Calculated properties

Y4LaIn3O12 in P-1 was studied in r2SCAN, where its mean atomic volume equals 13.8 A^3/atom.